DFT results

formula  system  theory  remark  result
hexagonal wurtzite GaN(0001) slab between the Hf-terminated (111) surfaces of two HfN electrodes shorted together  8 cation planes thick, rock-salt HfN strained to fit the film, single domain, at the interface that the polarization points toward  r2SCAN+rVV10  not checked against measurements; an interface reacted; the film reconstructed here  area-normalised count of contacts from film nitrogen to electrode hafnium 34.2 per nm²; min. contact length (film N to electrode Hf) 2.10 Å; average N–Hf contact length (N in the film, Hf in the electrode) 2.11 Å; area-normalised count of contacts from film gallium to electrode hafnium 34.2 per nm²; min. contact length (film Ga to electrode Hf) 3.46 Å; average Ga–Hf contact length (Ga in the film, Hf in the electrode) 3.47 Å
capacitor stack at 0 V (film: wurtzite Al0.75Sc0.25N (0001), both electrodes: Hf (0001))  8 cation planes thick, ordered alloy with zigzag chains of the rarer cation, hcp Hf strained to fit the film, single domain, at the interface that the polarization points away from  r2SCAN+rVV10  not checked against measurements; an interface reacted  area-normalised count of contacts from film nitrogen to electrode hafnium 50.2 per nm²; min. contact length (film N to electrode Hf) 2.18 Å; average N–Hf contact length (N in the film, Hf in the electrode) 2.28 Å; area-normalised count of contacts from film aluminum to electrode hafnium 25.1 per nm²; min. contact length (film Al to electrode Hf) 2.85 Å; average Al–Hf contact length (Al in the film, Hf in the electrode) 2.93 Å